Calculated properties

OH-terminated α-cristobalite SiO2(101) bearing 4.9 single Si–OH groups per square nanometer, surface O atom (bonded to Si, and to Sb of the adsorbate; 0.4 Å below the adsorbate-free surface's top heavy atom) beside the adsorbed product of the step O-H* + SbCl3 → O-SbCl2* + HCl, coverage 0.61 per nm² by PBEsol ΔSCF on r2SCAN+rVV10 geometries (remark: its lab check passed, but had no case like this; the product may have lower forms; less sure, as electrons probably drifted into a level that the hole pulls down) → core-level O 1s binding energy (from the vacuum level of the adsorbate-free surface, calibrated to one measured line) 537.09 eV, core-level O 1s binding-energy shift (relative to the substrate's own line) -0.85 eV
fluorinated monoclinic HfO2(001), with 7.6 bridging F per nm², O atom (bonded to C) of intact adsorbed CO2, coverage 0.95 per nm² by PBEsol ΔSCF on r2SCAN+rVV10 geometries (remark: its lab check passed, but had no case like this; one of several forms of this termination; the surface is metastable, as it has a lower form; less sure, as electrons probably drifted into a level that the hole pulls down) → core-level O 1s binding energy (from the vacuum level of the adsorbate-free surface, calibrated to one measured line) 540.89 eV, core-level O 1s binding-energy shift (relative to the substrate's own line) 4.38 eV
hydroxylated α-Al2O3(0001) surface with 15.3 bridging OH groups per nm², surface O atom (bonded to 2 Al, and to Si of the adsorbate; level with the adsorbate-free surface's top heavy atom; one of 2 alike) beside the adsorbed product of the step O-H* + O-SiH3* → (O)2SiH2* + H2 (earlier: SiH3(NiPr2) binds at O-H and loses NiPr2 as HNiPr2), coverage 0.73 per nm² by HSE06 ΔSCF on r2SCAN+rVV10 geometries (remark: its lab check passed, but had no case like this; the product may have lower forms) → core-level O 1s binding energy (from the vacuum level of the adsorbate-free surface, calibrated to one measured line) 534.95 eV, core-level O 1s binding-energy shift (relative to the substrate's own line) 0.79 eV